Calculated properties

| compound | space group | theory | remark | formation energy [eV/atom] |
|---|---|---|---|---|
| Hf3Si3P8 | Imm2, No. 44 | r²SCAN | - | -0.38 |
| BiNbSe4 | Cmmm, No. 65 | GGA-PBEsol | - | -0.32 |
| Mn2CuAgIn8 | P422, No. 89 | revTPSS | doubtful: it includes the strain energy of another functional's geometry | 0.03 |
| NaAlSi2N4 | I-4 | PET-OMAD-S+D3(BJ) (machine-learned potential) | - | -1.17 |
| K5NBr2 | P4/mmm, No. 123 | revPBE | - | -0.68 |
| PbCdSSe | Pmm2, No. 25 | GGA-PBEsol | - | -0.40 |
| YSc4In2N7 | Cm, No. 8 | DFT-LDA | doubtful: it includes the strain energy of another functional's geometry | -1.65 |
| Hf4TaC5 | I4/mmm, No. 139 | DFT-LDA | - | -0.98 |
| D022 NbPd3 | - | GGA-PBE | - | -0.43 |
| orthorhombic perovskite CdSnO3 | - | SevenNet-l3i5+D3(BJ) (machine-learned potential) | - | -1.50 |
| CoAgCuAl | I-4m2, No. 119 | GGA-PBEsol | - | 0.02 |
| Ta3W2C5 | I4/mmm, No. 139 | PET-OMAD-S (machine-learned potential) | - | -0.32 |